Computed values

Task: estimate the detailed balance with unit sticking on RPBE//rev-vdW-DF2 result for Cu(dmap)2 adsorbed on Al-terminated θ-CuAl2(001) (dmap: 1-dimethylamino-2-propoxide) (remark: the same calculation in rev-vdW-DF2 missed its lab check on binding energies; a bond is so stretched that an adsorbate may be little more than its pieces).
Answer: log10 of the desorption rate constant in s⁻¹ (200 °C) -7.6, log10 of the desorption rate constant in s⁻¹ (300 °C) -2.9 and log10 of the desorption rate constant in s⁻¹ (400 °C) 0.4

Q: What does detailed balance with unit sticking on RPBE//rev-vdW-DF2 give for Ru(tmm)(CO)3 adsorbed on Al/Ru-terminated RuAl(110) (tmm: trimethylenemethane) (remark: the same calculation in rev-vdW-DF2 missed its lab check on binding energies; a pose with a barely broken bond is lower; some starts fell apart, so it may be short-lived)?
A: The log10 of the desorption rate constant in s⁻¹ (200 °C) is 9.4, the log10 of the desorption rate constant in s⁻¹ (300 °C) is 11.1 and the log10 of the desorption rate constant in s⁻¹ (400 °C) is 12.2.

Q: What does detailed balance with unit sticking on optB88-vdW//rev-vdW-DF2 give for CH3Cl adsorbed on Al/Cu-terminated η2-CuAl(001) (axes b < c < a) (remark: the same calculation in rev-vdW-DF2 missed its lab check on binding energies)?
A: The log10 of the desorption rate constant in s⁻¹ (200 °C) is 10.2, the log10 of the desorption rate constant in s⁻¹ (300 °C) is 10.9 and the log10 of the desorption rate constant in s⁻¹ (400 °C) is 11.4.

Task: estimate the detailed balance with unit sticking on rev-vdW-DF2 result for IrO2 adsorbed on Ir(100) (remark: this method missed its lab check on binding energies).
Answer: log10 of the desorption rate constant in s⁻¹ (200 °C) -34.2, log10 of the desorption rate constant in s⁻¹ (300 °C) -25.2 and log10 of the desorption rate constant in s⁻¹ (400 °C) -18.8

Task: estimate the detailed balance with unit sticking on optB88-vdW//rev-vdW-DF2 result for AlClI2/D0_23-ZrAl3(110) (Al-terminated) (remark: the same calculation in rev-vdW-DF2 missed its lab check on binding energies; some starts fell apart, so it may be short-lived).
Answer: log10 of the desorption rate constant in s⁻¹ (200 °C) -8.1, log10 of the desorption rate constant in s⁻¹ (300 °C) -3.7 and log10 of the desorption rate constant in s⁻¹ (400 °C) -0.7

Task: estimate the detailed balance with unit sticking on optB88-vdW//rev-vdW-DF2 result for CH3NC(CH3)NCH2 adsorbed on Al-terminated NiAl(100) (remark: the same calculation in rev-vdW-DF2 missed its lab check on binding energies).
Answer: log10 of the desorption rate constant in s⁻¹ (200 °C) -25.7, log10 of the desorption rate constant in s⁻¹ (300 °C) -17.8 and log10 of the desorption rate constant in s⁻¹ (400 °C) -12.3

Q: What does detailed balance with unit sticking on optB88-vdW//rev-vdW-DF2 give for SiHF3 adsorbed on Si-terminated HfSi(210) (axes b < c < a) (remark: the same calculation in rev-vdW-DF2 missed its lab check on binding energies; some starts fell apart, so it may be short-lived)?
A: The log10 of the desorption rate constant in s⁻¹ (200 °C) is 6.3, the log10 of the desorption rate constant in s⁻¹ (300 °C) is 8.1 and the log10 of the desorption rate constant in s⁻¹ (400 °C) is 9.3.

Task: estimate the detailed balance with unit sticking on optB88-vdW//rev-vdW-DF2 result for SiF3N(CH3)2 adsorbed on the Co/Si termination of CoSi2(110) (remark: the same calculation in rev-vdW-DF2 missed its lab check on binding energies).
Answer: log10 of the desorption rate constant in s⁻¹ (200 °C) 11.3, log10 of the desorption rate constant in s⁻¹ (300 °C) 12.4 and log10 of the desorption rate constant in s⁻¹ (400 °C) 13.1

Task: estimate the detailed balance with unit sticking on rev-vdW-DF2 result for SiF3N(CH3)2 adsorbed on Si/Ti-terminated Ti5Si3(0001) (remark: this method missed its lab check on binding energies; the program warned about an electronic state).
Answer: log10 of the desorption rate constant in s⁻¹ (200 °C) -2.9, log10 of the desorption rate constant in s⁻¹ (300 °C) 0.9 and log10 of the desorption rate constant in s⁻¹ (400 °C) 3.5

Q: What does detailed balance with unit sticking on RPBE//rev-vdW-DF2 give for AlH(CH3)Cl* on Al-terminated Ni2Al3(10-11) (remark: the same calculation in rev-vdW-DF2 missed its lab check on binding energies)?
A: The log10 of the desorption rate constant in s⁻¹ (200 °C) is -0.1, the log10 of the desorption rate constant in s⁻¹ (300 °C) is 2.9 and the log10 of the desorption rate constant in s⁻¹ (400 °C) is 5.0.